DFT results

The (101) surface of MgV2Pd2 (I4/mmm) was studied in GGA-PBEsol, where its work function equals 4.32 eV.
Within r²SCAN, Sc4ZrN2 (C2/m) is found to have a formation energy from the elements of -1.24 eV per atom.
TaMoMn2 (Fm-3m) was studied in r²SCAN, where its calculated bandgap energy equals 0.00 eV.
BeAlAsTe (P3m1) was studied in r2SCAN+rVV10, where its net spin moment equals 0.00 μB per atom.
Within r²SCAN, Sc2Re (P-3m1) is found to have a calculated bandgap energy of 0.00 eV.
double perovskite LiNd2OsO6 was studied in HSE (remark: 4f moments left out), where its net spin moment equals 0.00 μB per atom.
Within r²SCAN, Ca2TaVO6 (P2_1/c) is found to have a largest local moment of 1.45 Bohr magnetons, a μ_0M_s of 0.00 T and a FM stabilisation energy against the most favourable competing order of -3 meV per magnetic atom.
Within r2SCAN+rVV10, a (021) slab of CsNdHgPo3 (Cmcm) (remark: may be polar) is found to have a surface formation energy of 0.39 J/m2.
Within r²SCAN, a (212) slab of K3BAs2 (P4_2/mnm) (remark: perhaps lowered by a distortion) is found to have a surface formation energy of 0.18 J/m2.
Bi2Ni2S5 (P42/m) was studied in r2SCAN+rVV10, where its calculated bandgap energy equals 0.67 eV.
LaIn3O6 (P2_1/c) was studied in r²SCAN, where its calculated bandgap energy equals 2.74 eV.
ordered Sn0.125Ge0.875P2 (Pm) was studied in r²SCAN, where its calculated bandgap energy equals 1.26 eV.
Within r2SCAN+U+rVV10, BiNi2TiO6 (R-3) is found to have a cell volume per atom of 11.3 Å³/atom.
Within PBEsol+DMFT at 600 K with a fixed double counting, paramagnetic, ZrNb5C5 (C2/m) is found to have a gap in the paramagnetic DMFT spectral function of 0.0 eV, a DMFT mass enhancement of 1.07, an electronic specific heat coefficient γ per formula unit from dynamical mean-field theory of 10.0 mJ/(mol K²), a largest instantaneous local magnetic moment along one axis from DMFT of 1.68 Bohr magnetons and a largest screened local moment along one axis from paramagnetic DMFT of 0.08 Bohr magnetons.
Within r2SCAN+rVV10, BaCdInBi2 (P6_3/mmc) is found to have an incompressibility of 36 GPa.
Within derived from VASP (r2SCAN) and from the RPA on formation and cohesion (on r2SCAN's orbitals), Si2BP (I-42d) is found to have an absolute deviation of the functional's formation energy E_f from the RPA value of 0.02 eV per atom.